Calculated properties

| Compound | Case | Theory | Remark | Pt 4f7/2 core-level binding energy relative to E$_{F}$ (calibrated against one experimental peak) [eV] | Pt 4f7/2 binding energy shift relative to the substrate peak [eV] |
|---|---|---|---|---|---|
| clean Pt(111) | surface Pt atom (bonded to 9 Pt, and to N of the adsorbate; 0.1 Å above the adsorbate-free surface's top heavy atom) beside reacted N2O (split into N2 (on Pt) and O (on Pt)), coverage 0.94 per nm² | PBEsol ΔSCF on r2SCAN+rVV10 geometries | other products may be lower | 71.52 | 0.46 |